Calculated properties

Compound  Space group  System  Functional  Remark  Result
germanium (Ge)  -  Pt$_\text{Ge}$ center, at the measured lattice, charge -1, spin 1/2, about Cs symmetry, nucleus: Ge with 4 Ge at 2.45 to 2.49 Å, 3.85 Å from the atom with the most spin, mean of 2 alike  DD-PBE0 on HSE06 geometries  sensitive to the k-mesh  Voronoi atomic spin population ρ 0.018 electrons
monoclinic hafnia  P2$_{1}$/c, #14  Ag$_\text{Hf}$ center, charge 0, spin 1/2, about C1 symmetry, nucleus: Hf with 7 O at 2.07 to 2.16 Å, 2.07 Å from the atom with the most spin  PBEsol on HSE06 geometries  -  Voronoi atomic spin population ρ -0.014 electrons
HZO (HfZrO$_{4}$)  Pc, #7  La$_\text{Hf}$-V$_\text{O}$ associate, polar orthorhombic phase, Hf and Zr in alternate (001) planes, charge -2, spin 1/2, on the O site with 2 Hf and 1 Zr at a mean 2.11 Å, about C1 symmetry, nucleus: La with 7 O at 2.33 to 2.89 Å, part of the defect, 3.53 Å from the atom with the most spin  DD-PBE0 on HSE06 geometries  -  Voronoi atomic spin population ρ 0.114 electrons
zinc-blende InP  F-43m  P on In's site next to Si on In's site, charge +2, spin 1/2, about Cs symmetry, nucleus: Si with 4 P at 2.28 to 2.30 Å, part of the defect, 2.28 Å from the atom with the most spin  DD-PBE0 on HSE06 geometries  -  Voronoi atomic spin population ρ 0.046 electrons
rutile SnO2  P42/mnm  Ga on Sn's site next to Zn on Sn's site, charge -2, spin 1/2, about Cs symmetry, nucleus: Sn with 6 O at 2.01 to 2.09 Å, 4.74 Å from the atom with the most spin  HSE06  -  Voronoi atomic spin population ρ -0.001 electrons
quartz (silicon dioxide)  P3$_{2}$21, #154  B$_\text{Si}$-Zr$_\text{Si}$ associate, charge 0, spin 1/2, about C1 symmetry, nucleus: Si with 4 O at 1.60 to 1.62 Å, 3.32 Å from the atom with the most spin  DD-PBE0 on HSE06 geometries  -  Voronoi atomic spin population ρ 0.000 electrons
silicon (Si)  -  S$_\text{Si}$-F$_\text{i}$ associate, charge 0, spin 1/2, about Cs symmetry, nucleus: Si with 4 Si at 2.36 to 2.37 Å, 5.88 Å from the atom with the most spin, mean of 3 alike  HSE06  probably depends on the cell's size; sensitive to the k-mesh  Voronoi atomic spin population ρ 0.006 electrons; local s-channel spin population (PAW-sphere projection) 0.002 electrons; local p-channel spin population (PAW-sphere projection) 0.001 electrons
4H-silicon carbide  -  Re$_\text{Si}$ center, 4H polytype, charge 0, spin 1/2, on the hexagonal site of Si, about Cs symmetry, nucleus: Si with 4 C at 1.88 to 1.90 Å, 3.1 Å from the atom with the most spin, mean of 2 alike  DD-PBE0 on HSE06 geometries  a mean over unlike nuclei or directions  Voronoi atomic spin population ρ 0.020 electrons
HfSiO4  I41/amd  P on Si's site next to Ti on Hf's site, charge 0, spin 1/2, about C2v symmetry, nucleus: Ti with 8 O at 2.08 to 2.63 Å, part of the defect and with the most spin  r2SCAN on HSE06 geometries  -  Voronoi atomic spin population ρ 0.921 electrons
rutile germania  P4$_{2}$/mnm, #136  W$_\text{Ge}$ center, charge +1, spin 1/2, about D2h symmetry, nucleus: Ge with 6 O at 1.85 to 1.92 Å, 2.95 Å from the atom with the most spin, mean of 2 alike  DD-PBE0 on HSE06 geometries  -  Voronoi atomic spin population ρ 0.021 electrons
beta-silicon nitride  -  Ir$_\text{i}$ center, charge -2, spin 1/2, about C3h symmetry, nucleus: Si with 4 N at 1.72 to 1.74 Å, 6.05 Å from the atom with the most spin, mean of 6 alike  DD-PBE0 on HSE06 geometries  this charge is never the stable one  Voronoi atomic spin population ρ 0.000 electrons
monoclinic zirconium dioxide  P2$_{1}$/c, #14  Cl$_\text{O}$-Y$_\text{Zr}$ associate, charge -1, spin 1/2, on the O site with 3 Zr at a mean 2.09 Å, about C1 symmetry, nucleus: Zr with 7 O at 2.06 to 2.29 Å, 5.56 Å from the atom with the most spin  PBEsol on HSE06 geometries  -  Voronoi atomic spin population ρ 0.008 electrons